Ru(0001) with adsorbed CH3C(CH2)O was studied in rev-vdW-DF2, where its net charge of the adsorbed species by Bader analysis equals -0.58 e, its adsorption-induced work function change at a coverage of one adsorbate per 1.02 nm² equals -0.64 eV and its highest adsorbate normal-mode frequency (harmonic approximation) equals 3032 cm⁻¹.

Within rev-vdW-DF2, MoF adsorbed on Mo(110) precovered with 3.6 F per nm² (1.12 nm² cell) is found to have a net charge of the adsorbed species by Bader analysis of -0.12 e, an adsorption-induced work function shift Δφ of 0.62 eV and a highest adsorbate normal-mode frequency (harmonic approximation) of 615 cm⁻¹.

IrCp adsorbed on Ir(111) precovered with 5.8 O per nm² (1.03 nm² cell) was studied in rev-vdW-DF2, where its net charge of the adsorbed species by Bader analysis equals 0.38 e, its adsorption-induced work function shift Δφ equals -1.37 eV and its highest adsorbate normal-mode frequency (harmonic approximation) equals 3158 cm⁻¹.

Within r²SCAN+rVV10, Ta(OMe)5 adsorbed on α-cristobalite SiO2(101) with 4.9 single silanols per nm² (coverage 0.61 per nm², intact) is found to have a net charge of the adsorbed species by Bader partitioning of 0.03 e and a ΔE_vac on adsorption of -0.31 eV.

4-methylamino-3-penten-2-one adsorbed on hydroxylated α-Al2O3(0001), with 15.3 bridging OH per nm² (coverage 0.73 per nm², intact) was studied in r²SCAN+rVV10, where its net charge of the adsorbed species by Bader partitioning equals 0.02 e and its ΔE_vac on adsorption equals -0.05 eV.

Within rev-vdW-DF2, HCO on CHC-precovered Rh(111) (4.0 CHC/nm²) (1.01 nm² cell) (remark: the surface itself rearranges; the layer rearranges into a lower form than its reference) is found to have a net charge of the adsorbed species by Bader analysis of -0.39 e, an adsorption-induced work function shift Δφ of 0.03 eV and a highest adsorbate normal-mode frequency (harmonic approximation) of 2866 cm⁻¹.

Within rev-vdW-DF2, CH2OH adsorbed on the Al/Ni-terminated NiAl(110) surface is found to have a net charge of the adsorbed species by Bader analysis of -0.49 e, an adsorption-induced work function change at a coverage of one adsorbate per 0.94 nm² of -0.67 eV and a highest adsorbate normal-mode frequency (harmonic approximation) of 3581 cm⁻¹.

NO adsorbed on Si(111), with one CH3 on each top Si atom (coverage 0.87 per nm², intact) was studied in r²SCAN+rVV10 (remark: the gap nearly closes, so it's sensitive to the cell and method; at best metastable, as a reacted form is lower in r2SCAN+rVV10), where its net charge of the adsorbed species by Bader partitioning equals -0.02 e, its ΔE_vac on adsorption equals 0.03 eV and its absolute Hirshfeld spin moment of the adsorbate equals 0.99 μ_B.